formula	space group	case	theory	mean radial shift ⟨Δr⟩ of the defect's first neighbours (negative if inward) [angstrom]	maximum displacement of a host atom from its unrelaxed position [angstrom]
PbSnS<sub>2</sub>	Amm2, orthorhombic	neutral antisite lead on the sulfur sublattice (PbS) (5-fold site), periodic cell with 24 atoms	r2SCAN	0.070	0.174